With MS-PBEl, we obtain for an Ag substitutional on Ru in Ta6VRu (space group I4/mmm, No. 139) (1 out of 4) (remark: doubtful: it includes the strain energy of another functional's geometry) a substitutional energy of 2.32 eV.
With HSE, we obtain for an Al substitutional on Ga in NbAgGa2 (space group P4/mmm, No. 123) (1 out of 16) a substitutional energy of -0.13 eV.
With HSE, we obtain for N substituting for O in KBaTa2O6 (space group I4/mmm) (1 in 18) a substitutional energy of 2.64 eV.
With PET-OMat-S (machine-learned potential), we obtain for Zr substituting for Sc in ScIrCoGa (space group F-43m) (1 in 8) a substitutional energy of -0.06 eV.
With r2SCAN+rVV10, we obtain for a Pt substitutional on Co (site 1 of 3) in La2Co5B4 (space group Fmmm, No. 69) (1 out of 15) a substitutional energy of -0.90 eV.
With r²SCAN, we obtain for an Al substitutional on Sn in a sheet of WSnS4 (1 out of 6) (remark: doubtful: the cells may differ in a second way, such as a distortion that only some of them made, so their differences needn't come from the stated change) a substitutional energy of -1.56 eV.
Calculations on Hg substituting for Al (site 4 of 6) in ScAl3N4 (space group P3m1) (1 in 18) with SevenNet-0 (machine-learned potential) yield a substitutional energy of 5.59 eV.
With MS2, we obtain for a Nb substitutional on Sc in C15 ScIr2 (1 out of 8) (remark: doubtful: it includes the strain energy of another functional's geometry) a substitutional energy of 1.64 eV.
Calculations on Se substituting for P in Th3P4 (space group I-43d) (1 in 16) with GGA-PBEsol yield a substitutional energy of -0.62 eV.
Calculations on a Ge substitutional on Sn in Ti2NbSn (space group P4_2/mmc, No. 131) (1 out of 8) with GGA-PBEsol yield a substitutional energy of -0.46 eV.
Calculations on Ge substituting for C in trigonal silver fulminate (AgNCO) (space group R-3) (1 in 6) with r²SCAN yield a substitutional energy of 0.71 eV.
With HSE, we obtain for a Pb substitutional on Ga (next to 4 Sb) in Ga3AlAsSb3 (space group Pmm2, No. 25) (1 out of 12) (remark: doubtful: it includes the strain energy of another functional's geometry) a substitutional energy of 1.77 eV.
With HSE, we obtain for a Pd substitutional on Ir in ScIrO4 (space group P2_1/c, No. 14) (1 out of 8) (remark: doubtful: it includes the strain energy of another functional's geometry) a substitutional energy of 1.57 eV.
With GGA-PBEsol, we obtain for Ca substituting for Ba (site 2 of 2) in 9R-BaRuO3 (space group R-3m) (1 in 6) a substitutional energy of 0.76 eV.
With rVV10, we obtain for a Si substitutional on S in 2H-TaS2 (1 out of 16) a substitutional energy of 3.27 eV.
Calculations on a Mg substitutional on In (site 2 of 5) in In5GaP4Sb2 (space group Cm, No. 8) (1 out of 15) with r2SCAN+SOC yield a substitutional energy of -0.13 eV.
Calculations on a Nb substitutional on Hf in CaY2HfP4 (space group P2/m, No. 10) (1 out of 4) with GGA-PBEsol yield a substitutional energy of 1.45 eV.
With r2SCAN-L, we obtain for Si substituting for Al (next to 6 Al, 3 Mo and 3 Nb) in NbMo3Al2C2 (space group P3m1) (1 in 8) (remark: doubtful: it includes the strain energy of another functional's geometry) a substitutional energy of 0.49 eV.
With optPBE-vdW, we obtain for a W substitutional on Ga in MAX-phase Ti2GaN (1 out of 8) (remark: doubtful: it includes the strain energy of another functional's geometry) a substitutional energy of 2.04 eV.
With r²SCAN, we obtain for a substitutional Se impurity in rhombohedral graphite (C) (1 out of 50) (remark: doubtful: it includes the strain energy of another functional's geometry) a substitutional energy of 5.48 eV.
Calculations on Sn substituting for Si in ZnIn6SiN8 (space group P-42m) (1 in 4) with PET-OMat-S (machine-learned potential) yield a substitutional energy of 2.66 eV.
Calculations on a Sb substitutional on Te (site 2 of 4) in Cd3STe2 (space group P1, No. 1) (1 out of 8) with MS-PBEl (remark: doubtful: it includes the strain energy of another functional's geometry) yield a substitutional energy of 1.54 eV.
With r²SCAN, we obtain for a Cd substitutional on Ag in AgCuIn2Te4 (space group I-42m, No. 121) (1 out of 4) a substitutional energy of 0.00 eV.
Calculations on a Bi substitutional on Pd in CsCl-type PdIn (1 out of 16) with HSE yield a substitutional energy of 3.33 eV.